Calculated properties

[DFT (r2SCAN)] amorphous InGaZnO4 of low density (4.75 g/cm³), O atom (bonded to 2 Ga and 1 Zn; 2.81 Å from the defect) at an O vacancy holding one H (charge -1; as H on metal; the missing O was bonded to 1 Ga and 2 Zn; nearest metals Ga at 1.8 Å, Zn at 2.3 Å, Zn at 2.7 Å, In at 3.1 Å and Ga at 3.8 Å) (remark: not checked against measurements; a learned potential made the glass; metals trap two of the electrons, and in HSE06 such forms are almost never as stable as charge +1; without the cell's charged background, about 0.2 eV higher per unit of positive charge; with the core hole its sign may differ): initial-state O 1s binding-energy shift (relative to its element's mean in the defect-free film) = 0.71 eV, initial-state O 1s binding-energy shift (relative to the same atom without the defect) = -0.53 eV